Simulation summary

Formula & Symmetry & System & Functional & Surface energy γ [J/m^2] \\
\hline
TaBe3 & R-3m & (01-12) surface & r2SCAN meta-GGA & 2.93 \\